First-principles data

compound	case	theory	remark	mean Br-La ICOHP (added Br bonded to 1 La) [eV]	mean Br-La bond order ICOBI (added Br bonded to 1 La)
clean hexagonal La2O3(0001) after uptake of 0.8 HBr/nm²	1.20 nm² cell	r2SCAN+rVV10	from a provisional projection	-2.19	0.38